First-principles data

| Compound | Theory | Remark | E_c − E_F at the interface [eV] | E_F − E_v at the interface [eV] |
|---|---|---|---|---|
| ZrTe2(0001)/tetragonal BaTiO3(100) interface | r2SCAN+rVV10 with HSE06 band edges | this method failed a lab check: a barrier's change between two metals on one substrate | 2.63 | 0.651 |
| V(100)/HgCdTe2(001) [zincblende (100)] interface | r2SCAN+rVV10 with HSE06 band edges | this method failed a lab check: a barrier's change between two metals on one substrate | -0.114 | 0.547 |